orthorhombic La$_3$Ge$_4$ (Immm, No. 71)
functional: r2SCAN
Ge 4p orbital occupancy per atom: 2.7
occupied Ge 4p band centre relative to E$_F$: -2.86 eV

monoclinic La$_2$CoCuAg (P2$_1$/m, No. 11)
functional: r2SCAN
La 5d orbital occupancy per atom: 2.3
occupied La 5d band centre relative to E$_F$: -1.83 eV
La 4f orbital occupancy per atom: 0.2
occupied La 4f band centre relative to E$_F$: -1.65 eV
Co 3d orbital occupancy per atom: 7.8
occupied Co 3d band centre relative to E$_F$: -2.23 eV